Calculations on an N atom (bonded to 2 C and Mo) of intact adsorbed Mo(NMe2)4 on adsorbate-free Ru(0001) (surface coverage 0.99 nm⁻²) with r²SCAN on r²SCAN+rVV10 geometries yield a ground-state partial charge on N from Bader analysis of -1.18 e. With r2SCAN, we obtain for Hf at the Al position (Hf_{Al}) in normal spinel Al₂MgO₄ (remark: this charge state isn't settled) a nearest-neighbor Hf-O distance (charge state 0) of 2.06 Å and a displacement of Hf from the lattice site in charge state 0 of 0.01 Å. With HSE06 at r²SCAN's lattice, we obtain for C on Al's site next to interstitial O in alpha-Al2O3 (R-3c) (charge +1, C1 symmetry) an average C–O bond length over 4 bonds to the defect C of 1.392 Å and a length of the 2nd shortest O–C bond at the defect center of 1.391 Å. Calculations on the band of the O-H stretch of hydrogen-bonded OH bonded to Si (2 modes per cell) at the reacting site before the step Hf-O-H* + SiCl4 → Hf-O-SiCl3* + HCl (earlier: HfCl4 binds at O-H and loses Cl as HCl, then H2O replaces the grafted group's Cl with OH, releasing HCl (three times)) on low-cristobalite SiO₂(101) (single-silanol coverage: 4.9 nm⁻²) (A_cell = 1.6 nm²) with rev-vdW-DF2 yield an average interatomic distance in the bonds that stretch of 0.995 Å. Calculations on the reaction CHC* → C2* + H* on Ir(111) with rev-vdW-DF2 (remark: not checked against measurements) yield a reaction energy for separately adsorbed reactants and products of 0.69 eV. With HSE06, we obtain for a N monovacancy (V_{N}) in sinoite (Si₂N₂O) (lowest-energy structure taken separately for each charge) (remark: the same atoms are lower as another defect; the supercell may bias an open shell's anisotropy; not checked against measurements) a CTL (0/-1) referenced to the valence band edge, cell volume changed hydrostatically by -1.5% of 3.625 eV, a CTL (0/-1) referenced to the valence band edge, cell volume changed hydrostatically by +1.5% of 3.538 eV, a thermodynamic transition level ε(0/-1) relative to the valence band maximum under +2% biaxial strain in the (001) plane of 3.418 eV, a (0/-1) charge transition level above the VBM at -1% strain under uniaxial stress along [100] of 3.615 eV and a (0/-1) charge transition level above the VBM at +1% strain under uniaxial stress along [100] of 3.538 eV. Calculations on a free-standing (111) nanofilm (thickness 2.28 nm) of cubic Mo (Im-3m, cubic) (25-atomic-layer film with current flowing along [1-21] at 300 K) with PBEsol + non-self-consistent spin-orbit coupling on rescaled r²SCAN geometries (remark: not checked against measurements) yield a Sharvin conductance per width G_Sh/W at a Fermi-level offset of -0.2 eV of 15.8 G₀/nm, a Sharvin conductance per width G_Sh/W at a Fermi-level offset of -0.1 eV of 15.0 G₀/nm, a Sharvin conductance per width G_Sh/W at a Fermi-level offset of +0.1 eV of 13.2 G₀/nm and a Sharvin conductance per width G_Sh/W at a Fermi-level offset of +0.2 eV of 15.2 G₀/nm. With HSE06 on r²SCAN+rVV10 geometries, we obtain for wurtzite Al0.67Sc0.33N with Ca on 8.33% of the cation sites and O on 8.33% of the anion sites (stress-free, one quasi-random Al28Sc16Ca4N44O4 cell) (remark: this method missed its lab check) a theoretical bandgap energy (counting any defect levels) of 4.30 eV. With RPBE//rev-vdW-DF2, we obtain for CHCHC* dissociation to CCHC* + H* on CH₃C/Rh(111) with 4.0 CH₃C species/nm² (lateral cell area: 1.01 nm²) (remark: not checked against measurements) a reaction energy for separately adsorbed reactants and products of 0.13 eV. With r²SCAN+rVV10, we obtain for an m-Hf₀.₅Zr₀.₅O₂ (010) slab in vacuum (P21/c, 3 cation layers) (alternating Hf and Zr planes, bare surfaces) (remark: this method missed its lab check; it may have no barrier to the lower form; only metastable) a percentage change from bulk in the separation of cation layers 1 and 2 (labelled from the surface whose vacuum level is higher) of -0.5 % and a percentage change from bulk in the separation of cation layers 2 and 3 (labelled from the surface whose vacuum level is higher) of 1.4 %. With r2SCAN, we obtain for an O atom (bonded to 2 In and 2 Zn; 3.21 Å from the defect) at an O vacancy holding one H (charge +1; as H on metal; the missing O was bonded to 3 In; nearest metals In at 2.1 Å, In at 2.2 Å, In at 2.6 Å, Zn at 3.3 Å and Zn at 3.5 Å) in amorphous In-Ga-Zn-O (In:Ga:Zn = 3:1:2) (remark: such values missed their lab check; a learned potential made the glass) a ¹⁷O QCC (C_Q) of 3.94 MHz and a quadrupolar asymmetry parameter η_Q of 0.53. Calculations on an I atom (bonded to Hf of the surface; accepting an H bond from O) of reacted HI (split into I (on Hf) and H (on O)) on hydroxylated m-HfO₂(-111) with terminal and bridging OH coverages of 2.3 and 2.3 nm⁻² (surface coverage 0.76 nm⁻²) with HSE06 ΔSCF on r²SCAN+rVV10 geometries (remark: not checked against measurements; other products may be lower) yield an I 3d5/2 binding energy minus that of I bonded to H in gaseous HI of -3.91 eV. With PBE0-D3(BJ), we obtain for the gas-phase reaction Ta(nBu)Cl4 → TaHCl4 + C4H8 (C4H8: 1-butene) an imaginary frequency of the transition state (absolute value) of 86 cm⁻¹, a d(C-H) of the breaking bond in the transition state of 1.902 Å, a d(Ta-C) of the breaking bond in the transition state of 2.502 Å and a r‡(Ta···H), forming of 1.763 Å. Calculations on S bound to the Al vacancy in cubic intermetallic RuAl (Pm-3m, cubic) (S coordinated by 8 Ru and 6 Al, vacancy formation energy included, S from H₂S releasing H₂, removed Al referenced to elemental Al) with r²SCAN+rVV10 on rescaled r²SCAN geometries (remark: not checked against measurements) yield a heat of solution without zero-point correction of 1.40 eV and an E_sol incl. r2SCAN ZPE of 1.30 eV. With r²SCAN+rVV10, we obtain for a free-standing (100) film of 6 cation layers cut from rutile (P42/mnm) SnO2 (2×1 cell, with 2 × (O replaced by NH) on each face per 30 Å² cell) (remark: not checked against measurements; sensitive to the arrangement of H) a magnitude of the vacuum-level offset between the two faces of 1.05 eV and an ionization energy shift with respect to the bare film (referenced to the bulk band edge, average of both faces) of -1.67 eV. With HISS, we obtain for a Bi-vacancy complex (V_{Ge}–Bi_{Ge}) in diamond-cubic Ge (N↑ − N↓ equivalent to 1 μB at q = 0 and 2 μB at q = -1) (remark: the spin is unsure; such values missed their lab check) a vertical luminescence energy for conduction-band electron capture, initial defect charge 0 of 0.59 eV, a vertical optical ionization energy, electron to the conduction band, initial charge state -1 of 0.83 eV, a vertical optical emission energy, defect to valence band, charge -1 before capture of 0.23 eV and a vertical photoionization energy for hole emission from charge state 0 of 0.48 eV.